crystal  symmetry  case  theory  remark  result
adlayer of CH3C on Si-terminated PtSi(011) (axes b < a < c)  -  1.58 nm² cell  rev-vdW-DF2  the surface itself rearranges  work function for an areal density of 2.5 adsorbates per nm² 4.20 eV; mean Bader charge per adsorbate at 2.5 per nm² -1.21 e; work function for an areal density of 3.8 adsorbates per nm² 3.90 eV; mean Bader charge per adsorbate at 3.8 per nm² -1.21 e; work function for an areal density of 7.6 adsorbates per nm² 3.86 eV; mean Bader charge per adsorbate at 7.6 per nm² -1.37 e
rhodium silicide (RhSi)  No. 198  freestanding 0.84-nm-diameter nanowire oriented along the [100] direction, 20 atoms per repeat, as Rh10Si10  r²SCAN  this method missed its lab check on elements' work functions  electron work function 4.68 eV
atomic Ta adlayer on Al-terminated Al3Ta(110)  -  1.4 nm² cell  rev-vdW-DF2  lies above a mixture of thinner and denser layers in rev-vdW-DF2  work function for an areal density of 8.6 adsorbates per nm² 4.44 eV; mean Bader charge per adsorbate at 8.6 per nm² -0.23 e; work function for an areal density of 11.5 adsorbates per nm² 4.12 eV; mean Bader charge per adsorbate at 11.5 per nm² -0.23 e; work function for an areal density of 12.9 adsorbates per nm² 4.26 eV; work function for an areal density of 15.8 adsorbates per nm² 4.00 eV
adsorbed layer of Al atoms on Mo(110)  -  1.12 nm² cell  rev-vdW-DF2  lies above a mixture of thinner and denser layers in rev-vdW-DF2  work function for an areal density of 8.9 adsorbates per nm² 4.43 eV; mean Bader charge per adsorbate at 8.9 per nm² 0.29 e
an adlayer of Cp on Al-terminated Al3Ti(110)  -  1.4 nm² cell  rev-vdW-DF2  -  work function for an areal density of 2.9 adsorbates per nm² 4.28 eV; mean Bader charge per adsorbate at 2.9 per nm² -0.75 e; work function for an areal density of 3.6 adsorbates per nm² 4.02 eV; mean Bader charge per adsorbate at 3.6 per nm² -0.78 e; work function for an areal density of 4.3 adsorbates per nm² 4.16 eV; mean Bader charge per adsorbate at 4.3 per nm² -0.74 e
adlayer of Cp on Si-terminated hexagonal MoSi2(10-11)  -  1.78 nm² cell  rev-vdW-DF2  lies above a mixture of thinner and denser layers in rev-vdW-DF2  work function for an areal density of 1.1 adsorbates per nm² 4.22 eV; mean Bader charge per adsorbate at 1.1 per nm² -1.58 e
clean Ru(0001) surface after uptake of 5.3 S atoms/nm²  -  0.76 nm² cell  RPBE//r2SCAN+rVV10  r2SCAN+rVV10 missed its lab check on level shifts  φ 5.21 eV; work function shift with respect to the unmodified surface 0.41 eV
adlayer of acac on Si-terminated NiSi2(111)  -  1.54 nm² cell, acac: acetylacetonate  rev-vdW-DF2  lies above a mixture of thinner and denser layers in rev-vdW-DF2  work function for an areal density of 3.3 adsorbates per nm² 3.37 eV; mean Bader charge per adsorbate at 3.3 per nm² -1.23 e
initially bare TiN(100) after substitution of 2.8 N/nm² by O  -  0.71 nm² cell  r2SCAN+rVV10  -  φ 2.61 eV; work function shift with respect to the unmodified surface -0.19 eV
adsorbed layer of SiCl on Si-terminated NbSi2(10-12)  -  1.53 nm² cell  rev-vdW-DF2  -  work function for an areal density of 0.7 adsorbates per nm² 5.07 eV; mean Bader charge per adsorbate at 0.7 per nm² -0.30 e; work function for an areal density of 2.6 adsorbates per nm² 5.20 eV; mean Bader charge per adsorbate at 2.6 per nm² -0.25 e; work function for an areal density of 3.9 adsorbates per nm² 5.31 eV; mean Bader charge per adsorbate at 3.9 per nm² -0.25 e
clean Ni(111) surface after uptake of 4.8 Cl atoms/nm²  -  0.62 nm² cell  rev-vdW-DF2//r2SCAN+rVV10  its electronic state is in doubt; r2SCAN+rVV10 missed its lab check on level shifts  φ 5.26 eV; work function shift with respect to the unmodified surface -0.08 eV
one Ga atom on free-standing graphene with a divacancy whose 4 rim atoms each carry one H  -  where it lands, in a periodic sheet of 74 atoms  r2SCAN+rVV10  -  WF, atom side 3.96 eV
layer of adsorbed NH3 on Si-terminated HfSi(210) (lattice parameters b < c < a)  -  1.07 nm² cell  rev-vdW-DF2  -  work function for an areal density of 6.5 adsorbates per nm² 2.12 eV; mean Bader charge per adsorbate at 6.5 per nm² -0.09 e; work function for an areal density of 7.5 adsorbates per nm² 2.17 eV; mean Bader charge per adsorbate at 7.5 per nm² -0.10 e
clean Al(111) surface after uptake of 1.2 H atoms/nm²  -  0.83 nm² cell  RPBE//r2SCAN+rVV10  r2SCAN+rVV10 missed its lab check on level shifts  φ 3.98 eV; work function shift with respect to the unmodified surface -0.04 eV
cobalt disilicide (CoSi2)  No. 225  isolated 3.01 nm thick (110) slab, 16 atomic layers  PBEsol on rescaled r2SCAN geometries  this method missed its lab check on elements' work functions  electron work function 4.95 eV
titanium disilicide (TiSi2)  No. 70  isolated 1.7 nm thick (001) slab, with a the shortest axis and c the longest, 8 atomic layers, with 5.1 O atoms/nm² adsorbed in an ordered layer on the top face  PBEsol on rescaled r2SCAN geometries  this method missed its lab check on elements' work functions  work function Φ averaged over both faces 3.82 eV
single Ti atom on freestanding graphene with a four-atom vacancy (one C atom and its three neighbours missing)  -  where it lands, in a periodic sheet of 68 atoms  r2SCAN+rVV10  -  WF, atom side 4.60 eV
an adlayer of atomic O on Al/Co-terminated CoAl(110)  -  0.91 nm² cell  rev-vdW-DF2  the surface itself rearranges; the program warned about an electronic state  work function for an areal density of 13.2 adsorbates per nm² 5.11 eV; mean Bader charge per adsorbate at 13.2 per nm² -1.52 e
pseudomorphic Re on Pt(110)  -  2 monolayers  r2SCAN+rVV10  the program warned about an electronic state; the slab's magnetism may be an artefact  E_vac − E_F 4.60 eV; shortest bond from the contact layer to a substrate Pt atom 2.74 angstrom; QTAIM (Bader) charge per atom of the first layer 0.34 e; unsigned Hirshfeld spin moment per atom in the outermost layer 0.02 μB; d-band center of the top layer relative to the Fermi level -0.87 eV
Pd(100) substrate with a pseudomorphic Ir coating  -  3 monolayers  r2SCAN+rVV10  the slab's magnetism may be an artefact  E_vac − E_F 5.56 eV; shortest bond from the contact layer to a substrate Pd atom 2.74 angstrom; QTAIM (Bader) charge per atom of the first layer -0.02 e; unsigned Hirshfeld spin moment per atom in the outermost layer 0.03 μB; d-band center of the top layer relative to the Fermi level -2.03 eV
layer of atomically adsorbed bromine on the Si termination of ZrSi2(021) (axis convention c < a < b)  -  0.92 nm² cell  rev-vdW-DF2  -  work function for an areal density of 1.1 adsorbates per nm² 4.83 eV; mean Bader charge per adsorbate at 1.1 per nm² -0.60 e; work function for an areal density of 2.2 adsorbates per nm² 4.69 eV; mean Bader charge per adsorbate at 2.2 per nm² -0.60 e; work function for an areal density of 3.3 adsorbates per nm² 4.55 eV; mean Bader charge per adsorbate at 3.3 per nm² -0.60 e
platinum (Pt)  No. 225  freestanding 1.25-nm-diameter nanowire oriented along the [111] direction, 55 atoms per repeat  GGA-PBEsol  this method missed its lab check on elements' work functions  electron work function 5.50 eV
gold (Au)  No. 225  isolated 2.38 nm thick (111) slab, 10 atomic layers  r²SCAN  this method missed its lab check on elements' work functions  electron work function 5.15 eV
rhodium metal (Rh)  No. 225  isolated 0.76 nm thick (100) slab, 4 atomic layers  RPBE on rescaled r2SCAN geometries  this method missed its lab check on elements' work functions  electron work function 4.90 eV
adlayer of dmbd on Al-terminated RuAl(100)  -  1.61 nm² cell, dmbd: 2,3-dimethylbutadiene  rev-vdW-DF2  a forced packing, past saturation  work function for an areal density of 3.7 adsorbates per nm² 3.84 eV; mean Bader charge per adsorbate at 3.7 per nm² -1.16 e; work function for an areal density of 4.3 adsorbates per nm² 3.94 eV; mean Bader charge per adsorbate at 4.3 per nm² -1.30 e
calcium adatom on freestanding polycrystalline-type graphene with a 21.8° tilt grain boundary of pentagon-heptagon (5-7) dislocations  -  where it lands, in a periodic sheet of 96 atoms  r2SCAN+rVV10  -  WF, atom side 3.20 eV
one cobalt atom on an unsupported, defect-free monolayer of 1T-TiS2  -  where it lands, in a periodic sheet of 48 atoms  r2SCAN+rVV10  -  WF, atom side 5.44 eV
coherently strained Os film on bare TaC(100)  -  3 monolayers  r2SCAN+rVV10  -  E_vac − E_F 4.65 eV; shortest bond from the contact layer to a substrate C atom 2.01 angstrom; QTAIM (Bader) charge per atom of the first layer -0.21 e; unsigned Hirshfeld spin moment per atom in the outermost layer 0.15 μB; d-band center of the top layer relative to the Fermi level -1.82 eV
an adlayer of Al(CH3) on Co(0001)  -  0.85 nm² cell  rev-vdW-DF2  -  work function for an areal density of 1.2 adsorbates per nm² 4.76 eV; mean Bader charge per adsorbate at 1.2 per nm² 0.98 e; work function for an areal density of 3.5 adsorbates per nm² 4.48 eV; mean Bader charge per adsorbate at 3.5 per nm² 1.02 e; work function for an areal density of 4.7 adsorbates per nm² 4.49 eV; mean Bader charge per adsorbate at 4.7 per nm² 1.04 e
Zr(0001) substrate with a pseudomorphic Ti coating  -  2 monolayers  r2SCAN+rVV10  the slab's magnetism may be an artefact  E_vac − E_F 3.78 eV; shortest bond from the contact layer to a substrate Zr atom 3.04 angstrom; unsigned Hirshfeld spin moment per atom in the outermost layer 1.43 μB; d-band center of the top layer relative to the Fermi level 1.12 eV
an adlayer of CO on Si-terminated Mo5Si3(110)  -  1.01 nm² cell  rev-vdW-DF2  -  work function for an areal density of 1.0 adsorbates per nm² 5.09 eV; mean Bader charge per adsorbate at 1.0 per nm² -0.42 e; work function for an areal density of 4.0 adsorbates per nm² 5.48 eV; mean Bader charge per adsorbate at 4.0 per nm² -0.37 e; work function for an areal density of 5.0 adsorbates per nm² 5.59 eV; mean Bader charge per adsorbate at 5.0 per nm² -0.35 e
Ir(111) substrate with a pseudomorphic Fe coating  -  3 monolayers  r2SCAN+rVV10  -  E_vac − E_F 4.50 eV; shortest bond from the contact layer to a substrate Ir atom 2.60 angstrom; QTAIM (Bader) charge per atom of the first layer 0.32 e; unsigned Hirshfeld spin moment per atom in the outermost layer 3.04 μB; d-band center of the top layer relative to the Fermi level -1.25 eV